Calculated properties

Rh(acac)3* + O* → Rh(acac)2* + CH3C(O)2CHC(CH3)O* on Rh(211) (acac: acetylacetonate) was studied in optB88-vdW//rev-vdW-DF2 (remark: this method puts whole depositions too far uphill), where its reaction energy (each species adsorbed separately) equals -1.15 eV.